Computed values

an extra Y atom in amorphous Ta75Si25, relaxed from the largest voids, mean over sites by RPBE on r2SCAN geometries (remark: the same calculation in r2SCAN missed its lab check; a learned potential made the glass; single hops understate the barrier to diffusion) → Em of the easiest single hop 2.01 eV, saddle-point energy of the lowest-barrier hop relative to bulk Y 4.82 eV